DFT results

HSE06 ΔSCF on r2SCAN+rVV10 geometries run on bare monoclinic HfO2(-111), O atom (bonded to C and Si, and to Hf of the surface) of intact adsorbed SiMe3(OMe), coverage 0.76 per nm² (remark: not checked against measurements) finished: core-level O 1s binding-energy shift (relative to O bonded to C and Si in gaseous SiMe3(OMe)) = 0.72 eV